Simulation summary

crystal & symmetry & system & theory & lowest optical phonon at the zone centre (negative if imaginary) [cm⁻¹] \\
\hline
monoclinic Ag$_2$Te$_2$Se & C2/m & +3.6% shear strain between [100] and [010] & optB88-vdW & 44.47 \\
Cs$_{3}$TaSe$_{2}$Po$_{2}$ & Fmm2 & - & PET-MAD-S 1.6 (machine-learned potential) & 29.51 \\